[harmonic transition-state theory on r²SCAN+rVV10//rev-vdW-DF2] reaction Mo(CH2CHCH2)Cp(CO)2* → Mo(cyclo[CCHCHCHCH])(CH2CHCH2)(CO)2* + H* on Mo(110) precovered with 4.6 H per nm², simulation cell of 1.75 nm² in the surface plane (remark: the same calculation in rev-vdW-DF2 missed its lab check on clean surfaces' barriers; the barrier may be far too high, as the path may not begin at the reactant's lowest pose; may be too fast, as any rise to the separated fragments isn't counted): log10 of the reaction probability per collision from the gas (300 °C, if the layer doesn't block it) = 0.0
[harmonic transition-state theory on RPBE//rev-vdW-DF2] RhCl(PF3)2* → RhCl(PF3)* + PF3* on Rh(111) precovered with 5.1 H atoms/nm², simulation cell of 1.57 nm² in the surface plane (remark: may be too fast, as any rise to the separated fragments isn't counted): log10 of the reaction probability per collision from the gas (300 °C, if the layer doesn't block it) = 0.0
[harmonic transition-state theory on optB88-vdW//rev-vdW-DF2] the reaction N2H4* → NH2NH* + H* on Ru(0001) precovered with 2.5 acac per nm², 1.59 nm² cell, acac: acetylacetonate (remark: the same calculation in rev-vdW-DF2 missed its lab check on clean surfaces' barriers; the barrier may be too high, as the path starts above the reactants' lowest state; any barrier to entering the layer is left out): log10 of the reaction probability per collision from the gas (300 °C, if the layer doesn't block it) = 0.0